First-principles data

HfTiMoCo (P4mm, No. 99), on the lattice of HfTiMoPt by r2SCAN+rVV10 → density of states N(E) averaged over approximately EF ± 0.2 eV 0.887 states/eV per atom, mean Fermi speed 3.780 10⁵ m/s, spin polarisation near the Fermi level -1.75 %, maximum local spin moment 1.356 Bohr magnetons
SrMgGa4 (P-6m2, No. 187) by r²SCAN → a 4.386 Å, c-axis length 7.617 Å, crystallographic density Dx 5.114 g/cc, average nearest-neighbor distance ⟨dNN⟩ 2.733 Å